- MoSiC2 [R3m, No. 160]: MACE-MPA-0 (machine-learned potential) (remark: without LO-TO splitting) top zone-centre optical mode 660 cm⁻¹
- HfTiS4 [P3m1, No. 156]: PBE0 calculated maximum gap around the Fermi energy 1.806 eV, calculated energy of the lowest unoccupied state relative to the highest occupied state 1.806 eV
- rock-salt NaF [Fm-3m], Li substituting for Na, 1 in 16: LAK (remark: doubtful: it includes the strain energy of another functional's geometry) substitutional energy -0.15 eV
- Mg3HgSTe3 [P3m1, No. 156], (11-20) surface, 4.5 Å film: PW91 electron affinity 2.86 eV
- ZnSiO3 [C2/m]: GGA-PBEsol formation energy per atom -2.16 eV/atom [measured: ZnSiO3 (phase not stated): formation enthalpy -306.95 kcal/mol (298 K)]
- SnMgO2 [P21/m, No. 11], neutral vacant O site (next to 3 Mg and 1 Sn), 32-atom cell: r²SCAN calculated energy of the lowest unoccupied state relative to the highest occupied state 0.792 eV
- GeSi2N4 [R3m], Sb substituting for Ge (4-fold site), 1 in 4: LDA a 5.597 Å, lattice parameter c 13.97 Å, ⟨d_NN⟩ (dopant site, 4-fold coordination) 2.006 Å, atomic volume change ΔΩ/Ω_0 3.891 %
- Cd2Zn4Se3Te3 [P3m1, No. 156]: SCAN calculated maximum gap around the Fermi energy 0.867 eV, calculated energy of the lowest unoccupied state relative to the highest occupied state 0.867 eV
- Ta2NbC3 [Immm, No. 71], (001) surface, 19.0 Å film: GGA-PBE average nearest-neighbour interatomic distance 2.201 Å, slab thickness d between the centres of the outermost atoms 17.46 Å, shortest interatomic contact 2.098 Å
- IrPtGe2 [Pmn21], (100) surface, 3.7 Å film: rev-vdW-DF2 (remark: doubtful: it includes the strain energy of another functional's geometry) specific surface energy 1.20 J/m²
- zincblende zinc(II) sulfide [F-43m, No. 216], (110) surface, 7.6 Å film: GGA-PBEsol specific surface energy 0.52 J/m²
- Ge3SiO8 [Cmmm, No. 65], As substitutional on O (site 3 of 3), 1 in 16: vdW-DF-cx (remark: doubtful: it includes the strain energy of another functional's geometry) substitutional energy 7.79 eV